Simulation summary

| crystal | symmetry | system | theory | remark | result |
|---|---|---|---|---|---|
| InCuPd2Sc4(10-10) | R-3m | 5.4 Å thick layer | r²SCAN | - | mean distance to the nearest neighbour 2.667 Å; distance between the film's outermost nuclei 4.622 Å; shortest distance between two atoms 2.547 Å |
| ordered W0.75Mo0.25S2 | Pm | two-dimensional structure, number of layers: 1 | r2SCAN+D3(BJ) | - | mean distance to the nearest neighbour 2.404 Å; height between the outermost atoms 3.123 Å; lattice constant a 3.172 Å; lattice constant b 10.99 Å |
| Ni2Fe3Mn(0 0 1) | C2/m | 15.6 Å thick layer | GGA-PBEsol | doubtful | mean distance to the nearest neighbour 2.441 Å; distance between the film's outermost nuclei 14.18 Å; shortest distance between two atoms 2.424 Å |
| GaZn2Ca3(1 1 0) | P4/mmm | 7.6 Å thick layer | r²SCAN | - | mean distance to the nearest neighbour 3.099 Å; distance between the film's outermost nuclei 5.324 Å; shortest distance between two atoms 3.015 Å |
| RbAgHgTe2 | C2/m | (100) surface, 20.6 Å film | r²SCAN | - | mean distance to the nearest neighbour 2.953 Å; distance between the film's outermost nuclei 18.31 Å; shortest distance between two atoms 2.751 Å |
| Au3Pd4Ti4(0 0 1) | I4/mmm | 15.7 Å thick layer | r²SCAN | - | mean distance to the nearest neighbour 2.702 Å; distance between the film's outermost nuclei 14.24 Å; shortest distance between two atoms 2.662 Å |
| RhLa3Se2(1 0 0) | I4/mmm | 8.5 Å thick layer | r²SCAN | - | mean distance to the nearest neighbour 2.849 Å; distance between the film's outermost nuclei 6.801 Å; shortest distance between two atoms 2.635 Å |
| Rh2FeGe | - | film with its surfaces parallel to the (100) planes, ~8 Å thick, indexed on the ordered crystal's axes, outermost Fe replaced by Ru | GGA-PBEsol | - | mean distance to the nearest neighbour 2.476 Å; height between the outermost atoms 6.378 Å; distance from a replaced site to the nearest atom of the rest of the film 2.492 Å |